First-principles data

LiTiIrSn in F-43m, on the lattice of LiHfIrSn | DFT (PBEsol) | frequency of the lowest Γ-point optical mode (negative values denote imaginary frequencies): 144.4 cm^-1 | one-third of the trace of the high-frequency dielectric tensor: 20.70 | direction-averaged n(0): 4.550 | Δn (n_e − n_o): 0.000
CdO3Sn in C2/m, #12 | r2SCAN+rVV10 | frequency of the lowest Γ-point optical mode (negative values denote imaginary frequencies): 71.92 cm^-1
Ba2FN in R-3m, #166 | r2SCAN meta-GGA | frequency of the lowest Γ-point optical mode (negative values denote imaginary frequencies): 53.96 cm^-1
Co5Fe4 in I4/mmm, #139, cell parameters taken from Fe4Pd5 | MACE-MPA-0 (machine-learned potential) | frequency of the lowest Γ-point optical mode (negative values denote imaginary frequencies): 90.00 cm^-1
L10 MnNi | r2SCAN meta-GGA | frequency of the lowest Γ-point optical mode (negative values denote imaginary frequencies): 255.6 cm^-1
BaSi2 in P6/mmm, #191, (11-20) in-plane biaxial strain of -1% | DFT (PBEsol) | frequency of the lowest Γ-point optical mode (negative values denote imaginary frequencies): -67.28 cm^-1
AsIn2P in P3m1, #156, (0001) in-plane biaxial strain of -2.4% | SevenNet-0 (machine-learned potential) | frequency of the lowest Γ-point optical mode (negative values denote imaginary frequencies): 28.67 cm^-1
O4SnSr2 in Pbam, #55 | r2SCAN meta-GGA | frequency of the lowest Γ-point optical mode (negative values denote imaginary frequencies): 92.19 cm^-1 | mean κ_lat (T = 300 K): 8.790 W/(m·K) | mean phonon thermal conductivity κ_ph at 300 K, excluding phonon-isotope scattering: 8.849 W/(m·K)
Br2ILa in R-3m, #166 | PET-OMAD-S+D3(BJ) (machine-learned potential) | frequency of the lowest Γ-point optical mode (negative values denote imaginary frequencies): 47.14 cm^-1
GeSc2Se in R-3m, #166, sheared by +3.38% between the [0001] and [1-100] axes | HSE06 hybrid DFT | frequency of the lowest Γ-point optical mode (negative values denote imaginary frequencies): 134.0 cm^-1
B2 NiAl in Pm-3m, +2.25% shear strain between [001] and [110] | EAM (force field) | frequency of the lowest Γ-point optical mode (negative values denote imaginary frequencies): 310.0 cm^-1
CoSbV in F-43m, #216, external pressure of 2.5 GPa | r2SCAN meta-GGA (remark: doubtful) | frequency of the lowest Γ-point optical mode (negative values denote imaginary frequencies): 205.4 cm^-1